Calculated properties

HSE06 run on Ir₂Ca₃O₆ in R3̄c, in the unit cell of Ca₃Co₂O₆ finished: calculated lowest direct bandgap = 1.492 eV, largest atomic spin magnetic moment = 0.001 Bohr magnetons
r²SCAN run on CuLu₃O₆ in P1̄, +3% uniaxial strain parallel to [010] finished: strain energy per atom = 9.610 meV/atom, uniaxial stress (tension positive) = 8.885 GPa
EV93 run on C3H2F6O4S2 in P21, at 1 GPa finished: calculated lowest direct bandgap = 5.746 eV
PBEsol run on In₂CaSiO₆ in Cc finished: mean atomic volume = 13.0 Å³ per atom
LDA run on Mn₃BaO₄ in Cmmm finished: average DOS within approximately ±0.2 eV of the Fermi level = 0.475 states/eV per atom, DOS spin polarization near EF = -56.63 %, largest atomic spin magnetic moment = 3.755 Bohr magnetons
AM05 run on Ta₂Hf₃SbN₆ in P3m1, in the unit cell of Hf₃Ta₂WN₆ finished: average DOS within approximately ±0.4 eV of the Fermi level = 0.247 states/eV per atom
mBEEF run on Mo₂NbO₆ in P4₂/mnm finished: average DOS within approximately ±0.4 eV of the Fermi level = 0.338 states/eV per atom
PET-OMat-S (machine-learned potential) run on Pt₂LaCaSi₄ in Amm2, in the unit cell of CaLaNi₂Si₄ finished: bulk elastic modulus = 164 GPa
HSE06 run on Mn4C2PSe in P-6m2 (remark: doubtful) finished: formation enthalpy = 0.10 eV per atom
PET-OMat-S (machine-learned potential) run on Mn3Ag2 in I4/mmm finished: C44 = 48.10 GPa, Hill-averaged Poisson ratio = 0.343, longitudinal acoustic velocity (polycrystalline average) = 4.281 km/s, polycrystalline transverse sound velocity = 2.095 km/s, Debye temperature from elastic wave velocities = 285.5 K
PBEsol run on Hg₂MgS₂Se in I4mm finished: average DOS within approximately ±0.2 eV of the Fermi level = 0.244 states/eV per atom
r2SCAN+SOC run on CuPtW₂Mo₃Ti in Pm (remark: doubtful: it includes the strain energy of another functional's geometry) finished: formation enthalpy = -0.02 eV per atom
r²SCAN run on Ni₃PtFe₂Re₄ in P4mm finished: magnetic moment = 0.49 μB/atom
HSE06 run on CsCN₅O₂ in Cc finished: calculated lowest direct bandgap = 4.473 eV
MEAM (force field) run on NiFe₂Mn in P4/mmm, ε_biax = -1.6% in the (001) plane finished: mean atomic volume = 11.7 Å³ per atom
HSE06 run on ordered Si₀.₃₇₅Ge₀.₆₂₅ in R3m, ε_biax = -1.5% in the (0001) plane finished: mean atomic volume = 21.2 Å³ per atom
PBEsol run on AlIn₄N₄As in R3m, -2.4% uniaxial strain parallel to [0001] finished: calculated energy gap = 0.00 eV
PBEsol run on Fe₂Mn₄GeSi in P4̄m2, ε_biax = -1.2% in the (001) plane (remark: doubtful) finished: strain perpendicular to the (001) plane = 1.302 %
r²SCAN run on AlV₄B₅ in Amm2, 3 GPa finished: longest center-to-vertex distance in the V coordination polyhedron = 2.366 Å, volume change = -1.315 %
OFR2 run on Au₂YMg in P6₃/mmc finished: mean atomic volume = 20.5 Å³ per atom
rVV10 run on MoW₅N₆ in P3m1 (remark: doubtful: it includes the strain energy of another functional's geometry) finished: formation enthalpy = -0.12 eV per atom
PBEsol run on Nb, +3.6% [110]/[001] shear strain (remark: doubtful: the k-mesh, or the interpolation on it, may be too coarse) finished: strain energy per atom = 1.379 meV/atom, shearing stress = 0.670 GPa
HSE06 run on Ni₂TaIn in P4/mmm, in the unit cell of AlTaNi₂ finished: calculated energy gap = 0.00 eV
PBEsol+DMFT run on Ni₃Fe₃Cu in R3m finished: largest long-lived d-shell local moment in the paramagnetic state = 1.897 Bohr magnetons, largest instantaneous d-shell magnetic moment = 2.420 Bohr magnetons
r²SCAN run on SrTe₃ in P4̄2₁m, 2 GPa finished: mean atomic volume = 31.8 Å³ per atom
HSE12s run on AgRhMg₅ in P4/mmm finished: bulk elastic modulus = 57 GPa
SCAN+rVV10 run on RuFeP2 in P21/m finished: magnetic moment = 0.12 μB/atom
r²SCAN run on Ag2AsOF5 in Imm2, +1% biaxial strain in the (001) plane finished: calculated energy gap = 1.79 eV
PBEsol+D3 run on BiSnHg in I4mm (remark: doubtful: it relaxed to a cell whose proportions differ from the given one's by over 8%) finished: formation enthalpy = 0.02 eV per atom
mBEEF run on AgAu₆Fe₂ in C2/m finished: calculated energy gap = 0.00 eV
r2SCAN+rVV10 run on ZnCd₂MgO₄ in Pmm2 (remark: doubtful: it includes the strain energy of another functional's geometry) finished: formation enthalpy = -1.42 eV per atom
PET-OMat-S (machine-learned potential) run on B1 InN finished: G_VRH = 90.62 GPa, isotropic Young's modulus in the Voigt–Reuss–Hill (VRH) scheme = 226.4 GPa, Hill-averaged Poisson ratio = 0.249, longitudinal acoustic velocity (polycrystalline average) = 5.762 km/s, polycrystalline transverse sound velocity = 3.331 km/s, Debye temperature from elastic wave velocities = 467.0 K; vs measured: InN (P63mc): Debye temperature 674 K (300 K)